compound, space group, system, method, result
CoAu2CuGe2, C2/m, same cell size and shape as CoAu2CuSn2, PBEsol+DMFT, largest local d moment surviving at long times in the paramagnet 0.742 μ_B; largest instantaneous d-shell magnetic moment 1.553 μ_B; m*/m_band 1.766
Ti3Sn, Pm-3m, under biaxial strain of +0.8% in the (001) plane, PBEsol+DMFT, largest local d moment surviving at long times in the paramagnet 0.398 μ_B; largest instantaneous d-shell magnetic moment 1.705 μ_B; m*/m_band 1.356
TaTiP, Pnma, -, PBEsol+DMFT, largest local d moment surviving at long times in the paramagnet 0.058 μ_B; largest instantaneous d-shell magnetic moment 1.612 μ_B; m*/m_band 1.064
MnN, I4/mmm, under biaxial strain of -2% in the (100) plane, PBEsol+DMFT, largest local d moment surviving at long times in the paramagnet 3.022 μ_B; largest instantaneous d-shell magnetic moment 3.326 μ_B
TaMnIr6, P4/mmm, -, PBEsol+DMFT, largest local d moment surviving at long times in the paramagnet 3.114 μ_B; largest instantaneous d-shell magnetic moment 3.417 μ_B
Mo3MnSe8, R-3m, -, PBEsol+DMFT, largest local d moment surviving at long times in the paramagnet 3.057 μ_B; largest instantaneous d-shell magnetic moment 3.339 μ_B
InNi5, P-62m, -, PBEsol+DMFT, largest local d moment surviving at long times in the paramagnet 0.242 μ_B; largest instantaneous d-shell magnetic moment 1.020 μ_B; m*/m_band 2.030
Mg2Ni3Si, R-3m, uniaxial [0001] strain of -2%, PBEsol+DMFT, largest local d moment surviving at long times in the paramagnet 0.041 μ_B; largest instantaneous d-shell magnetic moment 0.921 μ_B; m*/m_band 1.201
MnAu2Al, Pmmm, -, PBEsol+DMFT, largest local d moment surviving at long times in the paramagnet 3.611 μ_B; largest instantaneous d-shell magnetic moment 3.728 μ_B
Ni3Ga2Se2, R-3m, -, PBEsol+DMFT, largest local d moment surviving at long times in the paramagnet 0.082 μ_B; largest instantaneous d-shell magnetic moment 1.000 μ_B; m*/m_band 1.301
ZrRh8, I4/mmm, -, PBEsol+DMFT, largest local d moment surviving at long times in the paramagnet 0.139 μ_B; largest instantaneous d-shell magnetic moment 1.300 μ_B; m*/m_band 1.223
Cr5Co, Cmmm, -, PBEsol+DMFT, largest local d moment surviving at long times in the paramagnet 0.851 μ_B; largest instantaneous d-shell magnetic moment 2.056 μ_B; m*/m_band 2.024